r2SCAN+rVV10 run on Ti_5 cluster on clean Si-Co-Si-trilayer-terminated CoSi2(111), lowest flat-lying form (remark: the flat form may be barely stable, or a saddle; the flat form isn't level) finished: minimum intra-cluster Ti-Ti bond length = 2.72 Å, distance to the nearest surface Co atom = 2.38 Å, Σq_Bader over the cluster atoms = 4.17 e, net Hirshfeld spin moment of the cluster = 2.3 μB, E_adh (vs. isolated cluster at its as-adsorbed geometry, positive if bound) = 18.31 eV
DFT-PBEsol run on Rh(111)-supported Ti6 cluster, lowest heaped or upright form finished: minimum intra-cluster Ti-Ti bond length = 2.46 Å, distance to the nearest surface Rh atom = 2.23 Å, Σq_Bader over the cluster atoms = 4.28 e, net Hirshfeld spin moment of the cluster = 2.2 μB, E_adh (vs. isolated cluster at its as-adsorbed geometry, positive if bound) = 22.97 eV